DFT results

Q: What does B2GP-PLYP-D3(BJ)//ωB97X-D3(BJ) give for BH2(SiH3) → BH(SiH3) + H (gas phase) (remark: not checked against measurements)?
A: The bond dissociation energy at 0 K is 4.23 eV.

Q: What does ωB97X-D3(BJ) give for gaseous MoO(NMe2) (name: (dimethylamido)oxomolybdenum)?
A: The Mo-O distance is 1.676 Å, the Mo-N distance is 1.935 Å and the N-Mo-O angle is 132 degrees.

Task: estimate the CCSD(T)//ωB97X-D3(BJ) result for the NH2⁺ + Mo(NH2)3 + 2e⁻ fragmentation channel of gas-phase Mo(NH2)4 under electron impact (remark: not checked against measurements).
Answer: thermochemical threshold energy at 0 K 14.13 eV

Task: estimate the ωB97X-D3(BJ) result for gaseous C3F6 (name: hexafluoropropene).
Answer: least positive Hirshfeld charge on one F atom -0.07 e, most positive Hirshfeld charge on one F atom -0.03 e, least positive Hirshfeld charge on one C atom -0.03 e and most positive Hirshfeld charge on one C atom 0.21 e

Task: estimate the r²SCAN result for O interstitial in amorphous In-Ga-Zn-O (In:Ga:Zn = 5:1:6) (at a site where it rests at charge 0 as a peroxide ion, with O bonded to Zn at 1.97 Å, Zn at 1.99 Å, and O bonded to In at 2.15 Å, In at 2.24 Å) (remark: a learned potential made the glass; not checked against measurements, and a related check on crystals missed; the RPA puts such levels lower in energy; one site in one model).
Answer: transition level below conduction band (0/-2) 0.29 eV

Q: What does a collision-limit estimate on CCSD(T)//PBE0-D3(BJ) give for the gas-phase reaction BBr3(SMe2) → BBr3 + Me2S (remark: not checked against measurements)?
A: The log10 of an upper bound on the high-pressure rate constant in s⁻¹ (200 °C) is 9.4, the log10 of an upper bound on the high-pressure rate constant in s⁻¹ (300 °C) is 11.0 and the log10 of an upper bound on the high-pressure rate constant in s⁻¹ (400 °C) is 12.1.

Q: What does transition-state theory on rev-vdW-DF2//r2SCAN+rVV10 (no better than guessing on published processes) give for the initial uptake of tetraisopropoxohafnium after the inhibitor aniline (100 Pa; a layer with a one-molecule gap in each cell wherever it stays) on bare W(110) versus amorphous SiO2 with 4.1 OH per nm² (precursor at 10 Pa) (remark: this method missed its lab check on sticking probabilities; first steps on ideal surfaces, not a film's selectivity; one patch of a glass that a learned potential made; the slab has a lower form; this approach missed its lab check on selectivity; uptake on W(110) may be too high)?
A: The log10 of the uptake rate on W(110) over that on SiO2 (150 °C) is 0.0, the log10 of the uptake rate on W(110) over that on SiO2 (250 °C) is 0.0 and the log10 of the uptake rate on W(110) over that on SiO2 (350 °C) is 0.2.

Task: estimate the rev-vdW-DF2//r2SCAN+rVV10 result for the reaction [C2H5S]* + HfCp(NMe2)3 → NMe2* + [C2H5S]Hf(C5H5)(NMe2)2 (HfCp(NMe2)3 = (cyclopentadienyl)tris(dimethylamido)hafnium) at a full inhibitor layer of ethanethiol (bound by EtSH + OH* → C2H5S* + H2O; 3.3 per nm²), less one molecule per cell, on amorphous HfO2 with 6.7×10¹⁴ OH/cm² (1.19 nm² cell) (remark: not checked against measurements; one patch of a glass that a learned potential made; the separated products may be too high).
Answer: reaction energy (from the separated reactants to the separated products) 0.24 eV

Q: What does rev-vdW-DF2//PBE0-D3(BJ) give for the gas-phase reaction Al(CH3CH(CH2)CH3)2(CH2CHCH2) → AlH(CH3CH(CH2)CH3)(CH2CHCH2) + CH3C(CH2)CH3 (remark: the same calculation in ωB97M-V missed its lab check on main-group barriers; a bond opens before this saddle, over an unknown barrier)?
A: The activation enthalpy at 298 K (one step) is 91.9 kJ/mol.

Task: estimate the ωB97M(2) with measured sublimation enthalpies and rev-vdW-DF2's formation energy of the solid result for the reaction Pt(CH3)2(cod)(g) + 1/3 Si3H8(g) → PtSi(s) + 5 C2H2(g) + 16/3 H2(g) (cod: 1,5-cyclooctadiene) (remark: the same calculation in ωB97M-V missed its lab check).
Answer: reaction enthalpy at 298 K 9.44 eV

Task: estimate the r²SCAN result for an O atom (bonded to 2 In, 1 Ga and 1 Zn at 1.91 to 2.41 Å) in a-InGaZnO4 (defect-free, quenched sample 3) (remark: such values missed their lab check; a learned potential made the glass).
Answer: quadrupole coupling C_Q of ¹⁷O -2.24 MHz and field-gradient asymmetry η 0.73

Task: estimate the CCSD(T)//PBE0-D3(BJ) result for the gas-phase reaction ZrCp(OMe)3 → ZrCp(OMe)2 + OMe (remark: not checked against measurements).
Answer: bond dissociation enthalpy at 298 K 447.9 kJ/mol

Q: What does ωB97M-V//ωB97X-D3(BJ) give for gaseous V(NH2)3 (name: triamidovanadium) (remark: not checked against measurements)?
A: The vertical ionization energy is 7.64 eV, the adiabatic ionization energy is 7.03 eV, the adiabatic electron affinity is 0.51 eV and the anion vertical detachment energy is 0.97 eV.

Q: What does r²SCAN give for N on O's site next to Si on Al's site in α-Al2O3 in R-3c (charge 0, C1 symmetry, local vibrational mode: the only one, mainly a stretch of Si-N) (remark: its lab check passed, but had no case like this)?
A: The harmonic wavenumber is 968 cm-1, the harmonic wavenumber (¹⁵N in place of ¹⁴N at the defect's N) is 945 cm-1 and the harmonic wavenumber (³⁰Si in place of ²⁸Si at the defect's Si) is 965 cm-1.

Task: estimate the HSE06 result for a Si atom (bonded to 1 H at 1.48 Å and 3 C at 1.86 to 1.88 Å; bonded to the added H; 0.9 Å into the 4H-SiC from the interface at the Si face (0001) of 4H-SiC) at interstitial H (charge 0; spin moment 1 μB; 0.6 Å into the amorphous SiO2 from the interface at the Si face (0001) of 4H-SiC) in a stack of SiO2 on the {0001} faces of 4H-SiC (remark: one small model of the interface).
Answer: intrinsic-atomic-orbital (IAO) charge of Si (ground state) 0.92 e

Task: estimate the LC-ωPBE-D3(BJ)/SMD//B3LYP-D4 with no outer waters and a literature proton hydration energy result for the dissociation of aqueous [FeF(H2O)5]²⁺ into [FeF(OH)(H2O)4]⁺ and H⁺ (remark: the same calculation in ωB97M-V/SMD missed its lab check; the method's mean absolute error on like measurements is 4.1 log units).
Answer: pKa at 25 °C -1.7

Q: What does LAK on r2SCAN geometries give for an In atom (bonded to 5 O; 2.36 Å from the defect) at an O vacancy (charge +2; the missing O was bonded to 1 In, 1 Ga and 2 Zn; nearest metals Zn at 1.9 Å, In at 2.4 Å, Zn at 2.8 Å, Ga at 2.8 Å and Ga at 3.6 Å) in amorphous In-Ga-Zn oxide (In:Ga:Zn = 2:1:1) (remark: such values missed their lab check, which had only other elements; a learned potential made the glass; includes a lasting rearrangement of the glass; the sign means little, as η is near 1)?
A: The quadrupole coupling C_Q of ¹¹⁵In is 245 MHz.

Task: estimate the r2SCAN+rVV10 result for Y/Gd co-doped Hf0.5Zr0.5O2 (6.25/6.25 cat.%, antipolar o-phase, Pbca) with 3.12% of its O sites vacant for charge balance (stress-free, one quasi-random Hf14Zr14Y2Gd2O62 cell) (remark: not checked against measurements; 4f levels left out).
Answer: theoretical band gap (counting any defect levels) 4.17 eV

Q: What does optB88-vdW//r2SCAN+rVV10 give for the reaction O-[C5H10F3Si]* + Ru(EtCp)2 → O-Ru(EtCp)* + [C5H10F3Si]EtCp (Ru(EtCp)2 = bis(ethylcyclopentadienyl)ruthenium) at a full inhibitor layer of (dimethylamino)dimethyl(3,3,3-trifluoropropyl)silane (bound by SiMe2(C2H4CF3)(NMe2) + H* → SiC5H10F3* + C2H7N; 0.7 per nm²) on methylated amorphous SiO2 with 2.8 × 10¹⁴ Si-CH3/cm² and 1.4 × 10¹⁴ OH/cm² (SiOCH model) (1.45 nm² cell) (remark: not checked against measurements; a higher saddle may lie on the way; from a constrained structure, not a true saddle; one patch of a glass that a learned potential made; the slab may have a lower form)?
A: The transition-state energy (relative to the separated reactants) is 2.52 eV and the activation barrier (from the adsorbed state) is 3.53 eV.

Q: What does CCSD(T)//ωB97X-D3(BJ) give for AgCl(C2H4) → Ag(C2H4) + Cl (gas phase) (remark: not checked against measurements)?
A: The bond dissociation energy at 0 K is 4.21 eV.

Q: What does HSE06 give for the sodium interstitial (Na_i) in zinc-blende Ge0.5Si0.5 (with the pure elements as reservoirs) (remark: a lower state may be missing; not checked against measurements)?
A: The formation energy with Fermi level in mid gap is 1.55 eV, the most stable charge with Fermi level in mid gap is 1 e and the formation energy with Fermi level at valence band top (charge +1) is 1.00 eV.

Q: What does r2SCAN+rVV10 give for polar orthorhombic (Pca21) Hf0.5Zr0.5O2 with Ca on 3.12% of the cation sites and compensating vacancies on 1.56% of the O sites ((111) film at 0% biaxial strain, one quasi-random Zr16Hf15CaO63 cell, uniform polarization reversal through the tetragonal structure)?
A: The volume per cation site (at the transition state) is 33.57 Å³ and the theoretical band gap (at the transition state) is 4.36 eV.

Q: What does r²SCAN give for a Ga atom (bonded to 5 O; 3.43 Å from the defect) at an O vacancy holding one H (charge +1; as H on metal; the missing O was bonded to 3 In and 1 Zn; nearest metals In at 2.1 Å, In at 2.3 Å, Zn at 2.3 Å, In at 2.4 Å and Zn at 3.2 Å) in amorphous phase of In-Ga-Zn-O with 4:2:3 cation stoichiometry (remark: such values missed their lab check; a learned potential made the glass)?
A: The quadrupole coupling C_Q of ⁷¹Ga is 12.3 MHz and the field-gradient asymmetry η is 0.51.

Q: What does transition-state theory on optB88-vdW//r2SCAN+rVV10 give for the reaction MoF6 → MoF5* + F* at a full inhibitor layer of bis(dimethylamino)dimethylsilane (bound by SiMe2(NMe2)2 → SiC4H12N* + C2H6N*; 1.1 per nm²) on TiN (100), bare (1.78 nm² cell, gas at 10 Pa) (remark: not checked against measurements; from a constrained structure, not a true saddle; its electronic state is in doubt; with estimated vibrations)?
A: The log10 of the net rate per site in s⁻¹, ignoring competing reactions (250 °C) is 4.2, the log10 of the net rate per site in s⁻¹, ignoring competing reactions (400 °C) is 4.1 and the log10 of the net rate per site in s⁻¹, ignoring competing reactions (550 °C) is 4.1.

Q: What does GGA-PBEsol give for wurtzite GaN with Zn on 12.5% of the cation sites and Hf on 12.5% of the cation sites (stress-free, one quasi-random Ga36Zn6Hf6N48 cell, single domain) (remark: not checked against measurements)?
A: The elastic constant C11 is 297 GPa, the elastic constant C12 is 131 GPa, the elastic constant C13 is 110 GPa, the elastic constant C33 is 277 GPa and the elastic constant C44 is 76 GPa.

Q: What does PBE0-D3(BJ)//ωB97X-D3(BJ) give for gaseous BiF4 (name: bismuth tetrafluoride) (remark: not checked against measurements)?
A: The vertical ionization energy is 11.76 eV, the adiabatic ionization energy is 11.40 eV, the vertical electron affinity is 4.42 eV, the adiabatic electron affinity is 5.14 eV and the anion vertical detachment energy is 5.61 eV.

Task: estimate the r²SCAN result for F-substituted SnO2 (P42/mnm, O-site dopant fraction x = 3.12%, N_F = 1.7×10²¹ cm⁻³) (periodic array of neutral dopants, at the undoped r2SCAN lattice, no spin-orbit coupling) (remark: the same calculation in HSE06 missed its lab check).
Answer: optical effective mass along c (undoped host with as many electrons in rigid bands) 0.399 m_e and optical effective mass perpendicular to c (undoped host with as many electrons in rigid bands) 0.489 m_e

Task: estimate the RPBE//rev-vdW-DF2 result for the breakdown of surface-bound CH3 to adsorbed CH2 and one H adatom on ruthenium (0001) precovered with 6.9 × 10¹⁴ CH3/cm² (1.02 nm² cell).
Answer: activation barrier from the adsorbed reactant 0.70 eV, reverse activation barrier from the separately adsorbed products 0.26 eV and energy of the transition state less that on the clean surface, both relative to the gas 0.71 eV

Q: What does r2SCAN with spin–orbit coupling give for LaRh3Si2 in Imma, No. 74 (r2SCAN structure, axes c < a < b)?
A: The product ρλ of resistivity and mean free path (constant mean free path, along a) is 27.3 ×10⁻¹⁶ Ω m², the product ρλ of resistivity and mean free path (constant mean free path, along b) is 44.9 ×10⁻¹⁶ Ω m², the product ρλ of resistivity and mean free path (constant mean free path, along c) is 59.6 ×10⁻¹⁶ Ω m² and the product ρλ of resistivity and mean free path (constant mean free path, from the conductivity's mean over directions) is 39.6 ×10⁻¹⁶ Ω m².

Q: What does RPBE on r2SCAN+rVV10 geometries give for one Ta atom on suspended single-layer 1T-TiS2 with a closest-spaced pair of V_S, one per face (remark: the same calculation in r2SCAN+rVV10 missed its lab check; includes a lasting relaxation of the sheet; the empty opening is metastable; a lower state that displaces an atom of the sheet isn't counted)?
A: The binding energy (at its deepest site, against the free atom, positive if bound) is 6.39 eV and the energy relative to an adatom on the pristine sheet (at its deepest site) is -0.44 eV.

Q: What does HSE06 give for cadmium on the germanium site (CdGe) in ordered Ge0.25Si0.75 in P-4m2, No. 115 (an ordered alloy) (remark: a charge may not be stable; may be too deep; this method missed its lab check)?
A: The transition level above valence band (-1/-2) is 0.72 eV and the transition level below conduction band (-1/-2) is 0.21 eV.

Task: estimate the r2SCAN + Boltzmann transport with a constant mean free path result for Y2Ir3Si5 in Ibam, No. 72 (r2SCAN structure, axes c < a < b) (remark: not checked against measurements).
Answer: transverse orbital magnetoresistance Δρ/ρ (averaged over three axes, with field times mean free path at 100 T nm) 4.2 %, transverse orbital magnetoresistance Δρ/ρ (averaged over three axes, with field times mean free path at 1000 T nm) 88 %, longitudinal orbital magnetoresistance Δρ/ρ (averaged over three axes, with field times mean free path at 100 T nm) 2.1 % and longitudinal orbital magnetoresistance Δρ/ρ (averaged over three axes, with field times mean free path at 1000 T nm) 28 %